extra F atom at an interstitial site near the amorphous HfO2/amorphous InGaZn4O7 interface, 1.9 Å into the amorphous HfO2 from interface 1, bonded to 3 Hf at charge +1, bonded to 4 Hf at charge -1 by hybrid DFT (HSE06) (remark: one site in one model; includes a wider rearrangement of the stack; involves a charge at which the stack's own anions bond to each other; the defect moves or rebonds away from this site; this method missed its lab check) -> +1/-1 trap level above the valence band edge of amorphous InGaZn4O7 1.31 eV, thermodynamic transition level (+1/-1), energy below the conduction band minimum of amorphous InGaZn4O7 1.16 eV, +1/-1 trap level above the valence band edge of amorphous HfO2 1.07 eV, thermodynamic transition level (+1/-1), energy below the conduction band minimum of amorphous HfO2 4.48 eV
Ge cluster model Ge(GeH3)(OH)F-GeH3 undergoing Ge-Ge oxidation by peroxyacetic acid in water, 3 further explicit waters, etchant at 1 mol/L, multistep oxidation by ωB97M-V/C-PCM//B3LYP-D4 (remark: this method missed its lab check; the change with temperature is unreliable; B3LYP-D4 and ωB97M-V disagree, so the saddle may be misplaced; probably too high, as this functional overestimates saddles with a long O-O bond; ωB97M-V's barriers for Ge and SiGe are far above those from measured etch rates) -> log10 of the pseudo-first-order Eyring rate constant per bond in s⁻¹ at 80 °C and 1 mol/L etchant -4.7
HF(aq) cleavage of the B-O linkage in [B(OH)3-OSiH3]⁻, a cluster representing borosilicate glass, 3 further explicit waters, etchant at 1 mol/L, dissociative path by ωB97M-V/SMD//B3LYP-D4 (remark: this method missed its lab check; the change with temperature is unreliable) -> activation free energy at 80 °C (largest rise from the reactants or any earlier minimum) 33.3 kJ mol⁻¹, log10 of the pseudo-first-order Eyring rate constant per bond in s⁻¹ at 80 °C and 1 mol/L etchant 7.9
α-cristobalite SiO2(101) with 4.9 single silanols per nm², N atom (in C9H24N3O3Zr; bonded to 2 C and Zr; one of 3 alike) of the adsorbed product of the step O-Zr(NEtMe)3* + O3 → O-Zr(NEtMe)2(NMeCHMe-OOOH)* (earlier: Zr(NEtMe)4 binds at O-H and loses NEtMe as HNEtMe), coverage 0.61 per nm² by r2SCAN on r2SCAN+rVV10 geometries (remark: the product may have lower forms) -> Bader charge on N in the ground state -1.29 e, q_Bader(N) with the core hole (hole charge included) -1.21 e, Bader electrons gained by the adsorbate upon core-hole creation (overestimates the charge transfer) 0.11, spread of initial-state N 1s binding-energy shifts over like sites (maximum minus minimum) 0.30 eV